DFT results

[PET-OMAD-S (machine-learned potential)] Hf4GeC2S in No. 187, Hf(i)[0] defect, 32-atom cell, from the pure elements: E_f = 2.37 eV
[OFR2] BaAgSi in P213, Ca substituting for Ba, 1 in 8: DOS near EF (about ±0.4 eV) = 0.510 states/eV per atom
[DFT (PBEsol)] manganese gallate in No. 12 (remark: not the ground state): largest single-site spin moment (m_max) = 4.253 Bohr magnetons; vs experimental value: MnGa2O4 (cubic, Fd-3m): ordered moment 3.6 μB (for Mn, 4.2 K)
[DFT (PBEsol)] niobium molybdenum germanide Nb6Mo5Ge in No. 71, (001) face, 13.5 Å film: DOS near EF (about ±0.2 eV) = 0.856 states/eV per atom
[SevenNet-l3i5 (machine-learned potential)] Ni2Re3Mn3Y4Si8 in No. 121: volume per atom = 16.3 Å^3/atom
[r2SCAN meta-GGA] Pd3Au2Al in Cmmm, Zn substituting for Pd (13-fold site), 8.33% Zn: DOS near EF (about ±0.4 eV) = 0.280 states/eV per atom
[HSE06 hybrid DFT] YRh2PdGa4 in R-3m, (11-20) surface, 4.2 Å film: computed electronic band gap = 0.00 eV
[OFR2] intermetallic VWCr2 in No. 123, Bi(W) defect, 1 in 8 (remark: doubtful: it includes the strain energy of another functional's geometry): substitution energy E_sub = 2.78 eV
[r2SCAN+rVV10] iron iridium boride FeIrB in No. 43, (010) face, 9.7 Å film: net magnetization = 1.00 μB per atom
[SevenNet-l3i5 (machine-learned potential)] Ti2CSb in R-3m: lowest zone-centre optic mode frequency (negative when imaginary) = 95.57 1/cm
[DFT (PBEsol)] tungsten iron boride W2FeB2 in No. 127, Se(B) defect, 1 in 12: substitution energy E_sub = 4.57 eV
[GAM] Al4GaInSbAs5 in No. 8: InGaAl4Sb6–InGaAl4As6 mixing energy (Cm endmembers as reference) = 22.75 meV per atom
[DFT (PBEsol)] Nb2Si in I4/mcm: volume per atom = 16.0 Å^3/atom
[HISS] cobalt manganese sulfide CoMnS3 in No. 11, (100) face, 11.3 Å film: computed electronic band gap = 0.00 eV
[DFT (PBEsol)] intermetallic Hg4Ag5 in No. 139: volume per atom = 18.7 Å^3/atom
[r2SCAN+D3(BJ)-ATM] Ga2AsSb in No. 1, Te(As) defect (site 2 of 2), 1 in 8 (remark: doubtful): substitution energy E_sub = 0.87 eV